Calculated properties

Crystal & Space group & System & Theory & Remark & Log10 of the solubility in H atoms per host atom (100 °C) & Log10 of the solubility in H atoms per host atom (400 °C) & Log10 of the solubility in H atoms per host atom (800 °C) \\
\hline
cobalt monosilicide & P2$_1$3, cubic & hydrogen interstitial, under 1 bar of H2, if no compound forms & r2SCAN+rVV10 on rescaled r2SCAN geometries & not checked against measurements & -15.5 & -10.3 & -7.9 \\